compound; space group; method; remark; energy of mixing from Pd7Cu2 and Pd7Au2 in the C2/m structure [meV/atom]
Pd7CuAu; Cm; optB86b-vdW; doubtful: it includes the strain energy of another functional's geometry; -1.269